Simulation summary

Formula, Case, Theory, Remark, Result
bare TiN(100), "reaction MoO2(acac)2 → C10H13MoO6* + H* (by C-H scission, on the surface's metal atoms; MoO2(acac)2 = bis(acetylacetonato)dioxomolybdenum) at a full inhibitor layer of butanethiol (bound by BuSH → C4H9S* + ½ H2; 5.6 per nm²), 1.78 nm² cell", rev-vdW-DF2//r2SCAN+rVV10, "not checked against measurements; from a constrained structure, not a true saddle; the reference layer relaxed to a lower form", "apparent barrier (transition state vs. separated reactants) 3.83 eV; change in transition-state energy on inhibition, inhibited minus uninhibited, most favourable site on each surface 7.22 eV"
a-HfO₂ (6.7 OH/nm²), "reaction O-H* + HfCl4 → O-HfCl3* + HCl at a full inhibitor layer of 1,2,4-triazole (bound by triazole + OH* → C2H2N3* + H2O; 4.2 per nm²), less one molecule per cell,, simulation cell cross-section 1.19 nm²", ωB97M-V//r2SCAN+rVV10, not checked against measurements; an unconfirmed saddle; one patch of a glass that a learned potential made, "apparent barrier (transition state vs. separated reactants) -0.29 eV; activation energy from the adsorbed state 1.23 eV; change in transition-state energy on inhibition, inhibited minus uninhibited, most favourable site on each surface 1.31 eV"
bare Ru(0001), "reaction CoCp(CO)2 → C7H4CoO2* + H* (by C-H scission; CoCp(CO)2 = dicarbonyl(cyclopentadienyl)cobalt) at a full inhibitor layer of acetic acid (bound by AcOH → C2H3O2* + ½ H2; 7.6 per nm²), 1.57 nm² cell", rev-vdW-DF2//r2SCAN+rVV10, "not checked against measurements; a structure isn't fully relaxed; a surface atom is drawn up, over an unknown barrier; from a constrained structure, not a true saddle; the inhibitors move aside, over an unknown barrier", "apparent barrier (transition state vs. separated reactants) 6.06 eV; activation energy from the adsorbed state 6.43 eV; change in transition-state energy on inhibition, inhibited minus uninhibited, most favourable site on each surface 8.78 eV"
bare Cu(111), "reaction [C6H6O3P]* + HfCl4 → Cl* + [C6H6O3P]HfCl3* at a full inhibitor layer of phenylphosphonic acid (bound by PhPO3H2 → PC6H6O3* + ½ H2; 4.7 per nm²), 1.48 nm² cell", rev-vdW-DF2//r2SCAN+rVV10, "not checked against measurements; a higher saddle may lie on the way; from a constrained structure, not a true saddle; includes a rearrangement of the surface", apparent barrier (transition state vs. separated reactants) 1.06 eV; activation energy from the adsorbed state 1.38 eV
a-SiO₂ (4.1 OH/nm²), "reaction O-[C3H9Si]* + Ir(MeCp)(chd) → O-Ir(chd)* + [C3H9Si]MeCp (Ir(MeCp)(chd) = (1,3-cyclohexadiene)(methylcyclopentadienyl)iridium) at a full inhibitor layer of (dimethylamino)trimethylsilane (bound by SiMe3(NMe2) + H* → SiC3H9* + C2H7N; 2.8 per nm²), less one molecule per cell,, simulation cell cross-section 1.45 nm²", rev-vdW-DF2//r2SCAN+rVV10, "not checked against measurements; from a constrained structure, not a true saddle; one patch of a glass that a learned potential made; the slab has a lower form", apparent barrier (transition state vs. separated reactants) 2.81 eV; activation energy from the adsorbed state 3.44 eV
clean tungsten (110) surface, "reaction HfI4 → HfI3* + I* at a full inhibitor layer of butanethiol (bound by BuSH → C4H9S* + ½ H2; 6.1 per nm²), simulation cell cross-section 1.48 nm²", optB88-vdW//r2SCAN+rVV10, "not checked against measurements; from a constrained structure, not a true saddle; the inhibitors move aside, over an unknown barrier", "apparent barrier (transition state vs. separated reactants) 4.36 eV; activation energy from the adsorbed state 4.94 eV; change in transition-state energy on inhibition, inhibited minus uninhibited, most favourable site on each surface 8.83 eV"
a-Al₂O₃ (7.2 OH/nm²), "reaction O-H* + InMe3 → O-InMe2* + CH4 (InMe3 = trimethylindium) at a full inhibitor layer of aniline (bound by aniline + OH* → C6H6N* + H2O; 4.5 per nm²), less one molecule per cell,, simulation cell cross-section 1.11 nm²", ωB97M-V//r2SCAN+rVV10, not checked against measurements; one patch of a glass that a learned potential made; the slab has a lower form, "apparent barrier (transition state vs. separated reactants) 0.19 eV; activation energy from the adsorbed state 1.44 eV; change in transition-state energy on inhibition, inhibited minus uninhibited, most favourable site on each surface 0.97 eV; adsorbed-product state energy with respect to the isolated reactants -1.46 eV; ΔE_rxn (separated reactants → separated products) -1.66 eV"